First-principles data

Ga₃Nb₄Ta (I4/mcm) by r²SCAN => N(EF) including spin-orbit coupling 0.58 per eV per atom
Tl₂Cs₃Te₄ (C2/c) by r2SCAN+rVV10 => heat of formation -0.79 eV atom⁻¹
RuV₂B₂ (P4/mbm) by r²SCAN => volume-normalized absorption cross section of a small nanosphere in water (400–700 nm) 9.6 μm²/μm³, volume-normalized absorption cross section of a small nanosphere in water (700–1350 nm) 4.4 μm²/μm³
AlFeCu₂O₄ (P-3m1) by r2SCAN+U => minimum copper–oxygen bond distance d_min 1.83 Å, minimum aluminum–oxygen bond distance d_min 1.94 Å, minimum iron–oxygen bond distance d_min 2.01 Å